Q: What does DFT-r2SCAN give for orthorhombic FNSi (space group Pca21)?
A: The net magnetic moment is 0.00 μB per atom.

Task: estimate the r²SCAN+U result for orthorhombic NiO5SrY2 (space group P212121).
Answer: net magnetic moment 0.00 μB per atom

Task: estimate the DFT-r2SCAN result for cubic Fe4N3 (space group P-43m).
Answer: volume 10.8 Å³ per atom

Q: What does HSE06 with spin-orbit coupling give for tetragonal Bi2OS2 (space group P4/nmm)?
A: The excess of the least direct gap over the band gap by HSE06 with spin-orbit coupling is 0.00 eV and the narrowing of HSE06's band gap by spin-orbit coupling is 0.62 eV.

Q: What does DFT-r2SCAN give for orthorhombic N5WY3 (space group Pnma)?
A: The net magnetic moment is 0.00 μB per atom.

Q: What does r²SCAN+U give for tetragonal CrGeMoO6 (space group P-421m)?
A: The formation energy is -2.06 eV per atom.

Task: estimate the r²SCAN+U result for brucite-type H2MnO2.
Answer: net moment per magnetic atom with spins free to turn 0.00 μB

Task: estimate the DFT-PBEsol result for rhombohedral Co6CrSiW4 (space group R-3m).
Answer: density 13.71 g/cm³, energy above competing phases 1 meV/atom and states at Fermi level 0.81 per eV per atom

Q: What does r²SCAN+rVV10 give for orthorhombic BiCdKNa2O (space group Cmcm)?
A: The net magnetic moment is 0.00 μB per atom.

Q: What does DFT-r2SCAN give for cubic La2O7Pa2 (space group Fd-3m)?
A: The bulk modulus is 158 GPa.

Measurements on BFe3 (amorphous) find a Young's modulus of 178 GPa.
Q: What does DFT-r2SCAN give for bct BFe3?
A: The shear modulus is 95 GPa and the Young's modulus is 245 GPa.

Q: What does DFT-r2SCAN give for monoclinic O2Sb (1 0 0) (space group Cc) (remark: may be polar)?
A: The surface energy is 0.28 J/m².